DFT results

VSb2 (space group #140), spin polarization neglected by r2SCAN → formation energy -0.1 eV/atom